Computed values

[DFT-LDA] monoclinic SrRuP2O8 (C2/m), Ge(P) defect, 1/6 substitution (remark: doubtful: the moment doesn't fit the electron count, so bands are partly filled on this k-mesh): net spin magnetisation per cell = 6.81 μ_B, maximum atom-resolved spin moment = 1.476 μ_B
[PBEsol+SOC] wolframite-type GaTaO4 (P2/c), Ni(Ga) defect, x_Ni = 25%: net spin magnetisation per cell = 1.006 μ_B, maximum atom-resolved spin moment = 0.775 μ_B, highest atom-resolved orbital moment m_L in absolute value = 0.065 μ_B
[r2SCAN meta-GGA] tetragonal PbTiO3 (P4mm), V substituting for Ti, 1 in 8: net spin magnetisation per cell = 1 μ_B, maximum atom-resolved spin moment = 0.751 μ_B
[DFT-LDA] cubic WO3, Re(W) defect, x_Re = 11.1% (remark: doubtful): net spin magnetisation per cell = 0.004 μ_B, maximum atom-resolved spin moment = 0.000 μ_B
[r2SCAN meta-GGA] tetragonal nickel aluminum sulfide NiAlS2 (I-42d), Pt(Ni) defect, x_Pt = 25%: net spin magnetisation per cell = 4 μ_B
[r2SCAN+D3(BJ)] trigonal Hf5S3Se7 (P3m1), I(S) defect (site 1 of 3), 1/9 substitution (remark: doubtful: the moment doesn't fit the electron count, so bands are partly filled on this k-mesh): net spin magnetisation per cell = 0.519 μ_B, maximum atom-resolved spin moment = 0.098 μ_B
[r2SCAN+D4] triclinic CuSiF6 (P-1), neutral F(i) defect, 32-atom supercell: net spin magnetisation per cell = 5 μ_B, maximum atom-resolved spin moment = 1.066 μ_B
[r2SCAN meta-GGA] monoclinic HfGeO4 (C2/c), N(O) defect, 1/16 substitution: net spin magnetisation per cell = 1 μ_B, maximum atom-resolved spin moment = 0.574 μ_B
[HSE06 hybrid DFT] CaMg6ZnO8 (P4/mmm), neutral Li interstitial, 32-atom cell (remark: doubtful): net spin magnetisation per cell = 0.500 μ_B, maximum atom-resolved spin moment = 0.177 μ_B
[DFT (PBEsol)] Gd2Zr2O7 pyrochlore, N(O) defect (next to 4 Gd), 1/28 substitution: net spin magnetisation per cell = 55 μ_B, maximum atom-resolved spin moment = 6.854 μ_B
[r2SCAN+D3(BJ)] monoclinic Sr2SiO4, Rb(Sr) defect (8-fold site), 1/8 substitution: net spin magnetisation per cell = 1 μ_B, maximum atom-resolved spin moment = 0.201 μ_B
[PBEsol0] orthorhombic niobium vanadium oxide NbVO5 (Pnma), Ir(Nb) defect, 1/4 substitution: net spin magnetisation per cell = 2 μ_B, maximum atom-resolved spin moment = 0.918 μ_B
[N12] triclinic US2O9 (P-1), N(O) defect (site 1 of 9), 1/18 substitution: net spin magnetisation per cell = 0.999 μ_B, maximum atom-resolved spin moment = 0.566 μ_B
[r2SCANh] trigonal Al2BP2As (P3m1), Si(As) defect (next to 4 Al), 1/8 substitution (remark: doubtful): net spin magnetisation per cell = 0.000 μ_B, maximum atom-resolved spin moment = 0.000 μ_B
[WC] monoclinic SrLaFeSnO6 (Pc), neutral v(O) defect (site 4 of 6), 40-atom supercell (remark: not the ground state): net spin magnetisation per cell = 20 μ_B, maximum atom-resolved spin moment = 3.997 μ_B
[r2SCAN+D3(BJ)-ATM] triclinic AgH2SO5 (P-1), neutral v(Ag) defect (site 1 of 2), 36-atom supercell: net spin magnetisation per cell = 1 μ_B, maximum atom-resolved spin moment = 0.471 μ_B
[N12] monoclinic Ga7AlP2Sb6 (Cm), Sn(Ga) defect (site 4 of 7), 1/21 substitution (remark: doubtful: the moment doesn't fit the electron count, so bands are partly filled on this k-mesh): net spin magnetisation per cell = 0.574 μ_B, maximum atom-resolved spin moment = 0.082 μ_B
[rSCAN] La2TaNbO8 (P2), P substituting for O (site 1 of 4), 12.5% P: net spin magnetisation per cell = 1 μ_B, maximum atom-resolved spin moment = 0.380 μ_B
[TPSS] B20 RuGe, Cl(Ge) defect, x_Cl = 25% (remark: doubtful: a missing or small moment may come from starting with too little spin, or none): net spin magnetisation per cell = 0.001 μ_B, maximum atom-resolved spin moment = 0.000 μ_B
[DFT (PBEsol)] hexagonal Ca3SiO5 (P63mc), Cl(O) defect (site 3 of 3), 1/20 substitution: net spin magnetisation per cell = 1 μ_B, maximum atom-resolved spin moment = 0.067 μ_B
[r2SCAN meta-GGA] triclinic Na4MoN2O2 (P-1), F(O) defect (4-fold site), 1/8 substitution: net spin magnetisation per cell = 1 μ_B
[PBEsol+D3(BJ)] NaAlP2Se6, neutral v(Al) defect in a sheet, 40-atom supercell (remark: doubtful: the moment doesn't fit the electron count, so bands are partly filled on this k-mesh): net spin magnetisation per cell = 2.792 μ_B, maximum atom-resolved spin moment = 0.143 μ_B
[r2SCAN meta-GGA] monoclinic Bi2Se3O10 (C2/c), Au(Se) defect (4-fold site), 1/6 substitution: net spin magnetisation per cell = 3 μ_B, maximum atom-resolved spin moment = 0.461 μ_B
[DFT (PBEsol)] orthorhombic TiGe3O8 (Pmmm), Sb(Ti) defect, 1/4 substitution: net spin magnetisation per cell = 0.926 μ_B, maximum atom-resolved spin moment = 0.273 μ_B